Simulation summary

crystal  space group  theory  E_form [eV/atom]
ordered Cd0.25Zn0.75O  P21, No. 4  r2SCAN  -1.51